First-principles data

r²SCAN gives monoclinic Na2Gd2MgSi4O12F2 (P2_1/c) an rms displacement of O along the a axis at 298 K of 0.086 Å, a √⟨u_b²⟩ of O at 298 K of 0.090 Å, a u_rms of O along c at 298 K of 0.090 Å, an rms displacement of F along the a axis at 298 K of 0.082 Å, a √⟨u_b²⟩ of F at 298 K of 0.093 Å and a u_rms of F along c at 298 K of 0.088 Å.
r²SCAN predicts that monoclinic ordered In0.25Al0.75N (Cm) has a Frohlich constant for electrons of 0.596, an electron polaron binding energy of 59 meV, a polaron-renormalized electron effective mass of 0.29 m0 and an effective LO phonon energy ħω_LO of 97 meV.
r²SCAN predicts that monoclinic silver magnesium indium sulfide AgMg2InS4 (Cm) (at T = 300 K) has a wavenumber below which vibrational modes carry 50% of the heat current of 72 cm^-1 and a wavenumber below which vibrational modes carry 90% of the heat current of 197 cm^-1.
r2SCAN+rVV10 and r2SCAN gives orthorhombic Ba5P2OS (Cmc2_1) (remark: signs depend on the cell's orientation) a piezo constant e15 of 0.17 C/m², a piezo constant e24 of 0.25 C/m², a piezo constant e31 of -0.78 C/m², a piezo constant e32 of 0.83 C/m² and a piezo constant e33 of -0.66 C/m².
r2SCAN + SOC predicts that orthorhombic HfTe5 (hafnium pentatelluride) (Cmcm) (remark: The undoped crystal's own electrons and holes change the coefficient by 10 μV/K or more up to 10¹⁹ per cm³ at 300 K, up to 10²⁰ at 600 K and up to 10²⁰ at 900 K, and the second set's often at heavier doping and lower temperature too. Those values, of which some even have their sign reversed, hang on the gap, and on giving electrons and holes the same relaxation time. r2SCAN can close a real gap. HSE06 gives these bands a gap of 0.06 eV) has an intrinsic carrier concentration at 300 K of 5.6e+18 per cm³, an intrinsic carrier concentration at 600 K of 3.1e+19 per cm³ and an intrinsic carrier concentration at 900 K of 7.4e+19 per cm³.
r²SCAN predicts that kyanite (Al2SiO5) (P-1) has a static dielectric constant κ of 8.1. As measured, it has a static permittivity of 7.8 (kyanite).
r²SCAN predicts that monoclinic calcium hafnium oxide Ca2Hf3O8 (C2/m) has a frequency of the strongest IR mode of 294 cm^-1, an integrated intensity of the strongest infrared absorption band of 2718 km/mol, a combined IR intensity of all vibrational modes of 11009 km/mol and a highest polar longitudinal optical phonon frequency of 674 cm^-1.
r2SCAN and r2SCAN+rVV10 predicts that rhombohedral Ag3VSeS3 (R3m) (remark: signs depend on the cell's orientation) has a clamped-ion electro-optic coefficient r33 of 1.31 pm/V, a clamped-ion electro-optic coefficient r13 of 0.24 pm/V, a clamped-ion electro-optic coefficient r22 of -0.23 pm/V and a clamped-ion electro-optic coefficient r51 of 0.25 pm/V.
GGA-PBEsol gives tetragonal Cr-Zn compound CrZn8 (I4/mmm) a spin-resolved e-ph coupling parameter λ (minority spin) of 0.39 and a transport EPC parameter in the minority spin channel of 0.36.
r²SCAN gives R-Nb2O5 (C2/m) a Frohlich constant for electrons of 1.83, an electron polaron binding energy of 166 meV, a polaron-renormalized electron effective mass of 1.0 m0, a Frohlich coupling strength for holes of 3.59, a polaron binding energy for holes of 335 meV and an effective LO phonon energy ħω_LO of 89 meV.
r²SCAN gives α-ditantalum carbide (P-3m1) a maximum phonon energy of 85 meV.
r2SCAN + SOC gives orthorhombic barium gold tin sulfide BaAu2SnS4 (C222_1) (remark: The undoped crystal's own electrons and holes change the coefficient by 10 μV/K or more up to 10¹⁸ per cm³ at 900 K, and the second set's often at heavier doping and lower temperature too. Those values hang on the gap, and on giving electrons and holes the same relaxation time. r2SCAN usually makes a gap too narrow. HSE06 gives these bands a gap of 1.40 eV) a Seebeck coefficient along a at zero doping and T = 600 K of -461 μV K⁻¹, a Seebeck coefficient along a at zero doping and T = 900 K of -284 μV K⁻¹, a b-axis Seebeck coefficient α_b (undoped, T = 600 K) of 33 μV K⁻¹, a b-axis Seebeck coefficient α_b (undoped, T = 900 K) of 67 μV K⁻¹, an intrinsic c-axis thermopower at 600 K of 80 μV K⁻¹ and an intrinsic c-axis thermopower at 900 K of 80 μV K⁻¹.
r²SCAN gives tetragonal hafnium cobalt phosphide Hf4CoP (P4/mcc) a u_rms of Hf along c at 298 K of 0.076 Å, a root mean square atomic displacement (Hf, ⊥ c, 298 K) of 0.072 Å, a u_rms of Co along c at 298 K of 0.074 Å, a root mean square atomic displacement (Co, ⊥ c, 298 K) of 0.082 Å, a u_rms of P along c at 298 K of 0.097 Å and a root mean square atomic displacement (P, ⊥ c, 298 K) of 0.073 Å.
r²SCAN predicts that Be2GeSiN4 (I-4) has a highest thickness-shear piezoelectric coupling K² of 0.1 %, a maximum effective transverse piezoelectric stress constant of a clamped thin film of 0.11 C/m² and a maximum energy harvesting figure of merit of 0.2 GPa.
HSE gives double perovskite tricalcium tellurate a high-frequency dielectric constant of 3.29, a refraction index of 1.81, an optical anisotropy Δn of 0.018, a R (below E_g) of 0.084 and an electronic dipole polarizability of 13.4 Å³ per formula unit.
r²SCAN gives trigonal Mo2C (molybdenum hemicarbide) (P-3m1) an average on-site harmonic force constant for molybdenum of 248 N/m and an average on-site harmonic force constant for carbon of 251 N/m.